Computed values

PdCoO2 delafossite, [1-100] axis strained uniaxially by +0.75% by PBEsol → D(E) averaged from about 0.2 eV below to about 0.2 eV above EF 0.163 states/eV per atom, average band velocity magnitude at EF 5.247 10⁵ m/s, ΔE vs. the undeformed cell 0.451 meV per atom, tension-positive uniaxial stress 1.900 GPa
triclinic LaNiO4 in P-1, [001] axis strained uniaxially by +2% by PBEsol+SOC → net magnetic moment μ 0.16 μB per atom
cubic Nb3Ta in Fm-3m by SOGGA → average volume per atom 17.4 Å³ per atom
monoclinic Ba2Bi2O2S3 in C2/m by PBEsol → average volume per atom 24.0 Å³ per atom
CsZnAs in P63/mmc by PBEsol → conduction-band effective mass 0.05 m0
cubic TiFeIrZn in F-43m by r2SCAN+rVV10 (remark: doubtful) → average volume per atom 13.6 Å³ per atom
monoclinic Zn2Sn2P3As in C2 by r²SCAN → ΔEf -0.27 eV atom⁻¹
trigonal RbKAgRhH6 in P3m1 by r2SCAN+D3(BJ)-ATM+SOC (remark: doubtful) → hole effective mass mh* harmonically averaged over directions 1.532 m0
orthorhombic W2Mo2Ir3Pt in Cmm2 by PBEsol → calculated energy band gap 0.00 eV
WCu in P4/mmm by r²SCAN → calculated energy band gap 0.00 eV
tetragonal In2GaBi3 in I-4m2 by TASK → D(E) averaged from about 0.2 eV below to about 0.2 eV above EF 0.029 states/eV per atom
tetragonal Zr2PdPtCu2In2 in P-4m2 by r²SCAN → phonon-induced electrical resistivity parallel to the basal plane at 300 K 44.84 μΩ·cm, c-axis electron-phonon resistivity at 300 K 48.96 μΩ·cm, electron-phonon interaction constant lambda 0.431, 300 K electron mean free path 4.792 nm
Hf3ZrN4 in Pmm2 by PBEsol → D(E) averaged from about 0.2 eV below to about 0.2 eV above EF 0.263 states/eV per atom, Voigt–Reuss–Hill shear modulus 167.6 GPa, E_Hill 417.9 GPa, Hill-averaged Poisson ratio 0.247, speed of sound (longitudinal, polycrystalline) 6.363 km/s, aggregate shear-wave velocity VS 3.689 km/s
rhombohedral SrMg2Rh in R3m by PBEsol → second-order elastic constant C13 22.61 GPa, second-order elastic constant C33 49.41 GPa, second-order elastic constant C44 16.34 GPa, orientationally averaged unscreened plasma frequency 3.978 eV, Drude plasma frequency for light polarized in the basal plane 4.311 eV, free-carrier plasma energy in the c direction 3.212 eV
tetragonal LiAgAlGaS4 in I-4 by LDA (remark: doubtful) → hole effective mass mh* harmonically averaged over directions 1.199 m0
hexagonal Mn2Ge in P63/mmc, applied [0001]–[11-20] shear of +1.5% by HISS → net magnetic moment μ 2.96 μB per atom